DFT results

the transition state of the gas-phase protolysis NbBr5 + N2H4 → Nb(NH2NH)Br4 + HBr, singlet path, step 1 of 2 / ωB97X-D3(BJ) / H-Br distance (bond that the reaction forms): 2.17 Å / H-Br Mayer bond order (bond that the reaction forms): 0.22
gaseous ClO3F⁻, doublet, anion of: fluorotrioxochlorine / ωB97X-D3(BJ) / zero-point energy: 0.338 eV / lowest harmonic wavenumber: 117 cm-1 / highest harmonic wavenumber: 1130 cm-1